Computed values

| Formula | System | Method | Remark | Result |
|---|---|---|---|---|
| amorphous SiO2 with a methylated surface, used as a model of SiOCH, having 2.8 Si-CH3 and 1.4 OH per square nanometer | reaction O-H* + butanal → O-(butanal·H)*, at a gas pressure of 10 Pa, in a 1.45 nm² simulation cell | transition-state theory on HSE06-D3(BJ)//r2SCAN+rVV10 | r2SCAN+rVV10 missed its lab check on sticking probabilities; one patch of a glass that a learned potential made; the slab may have a lower form | Arrhenius activation energy of the surface reaction starting from the adsorbed state at 250 °C 1.82 eV; lg(k/s⁻¹) for the reaction starting from the adsorbed state, 250 °C -5.3; log10 of the reverse rate constant in s⁻¹ at 250 °C -3.6; base-10 logarithm of the per-site forward rate in s⁻¹ at 250 °C, assuming no reverse reaction -10.7 |
| bare Ru(0001) slab | reaction [C2H3O2]* + TiCl4 → Cl* + [C2H3O2]TiCl3* at a full inhibitor layer of acetic acid (bound by AcOH → C2H3O2* + ½ H2; 7.6 per nm²), at a gas pressure of 10 Pa, in a 1.57 nm² simulation cell | transition-state theory on optB88-vdW//r2SCAN+rVV10 | not checked against measurements; the adsorbed precursor is ionized, so this holds only at about one per cell; with estimated vibrations | Arrhenius activation energy of the surface reaction starting from the adsorbed state at 250 °C 1.99 eV; lg(k/s⁻¹) for the reaction starting from the adsorbed state, 250 °C -7.5 |
| amorphous Si3N4 with 4.3 NH2 and 4.3 NH per nm² | reaction N-H* + HfCl4 → N-HfCl3* + HCl at a full inhibitor layer of dichlorodimethylsilane (bound by SiMe2Cl2 + H* → SiC2H6Cl* + HCl; 2.6 per nm²), less one molecule per cell,, 1.16 nm² cell, gas at 10 Pa | transition-state theory on optB88-vdW//r2SCAN+rVV10 | not checked against measurements; from a constrained structure, not a true saddle; its edge-sharing tetrahedra may be unusually reactive; one patch of a glass that a learned potential made; the products lie above the transition state; the slab has a lower form; with estimated vibrations | Arrhenius activation energy of the surface reaction starting from the adsorbed state at 250 °C 1.09 eV; lg(k/s⁻¹) for the reaction starting from the adsorbed state, 250 °C 2.6; log10 of the reaction probability at 250 °C -1.4 |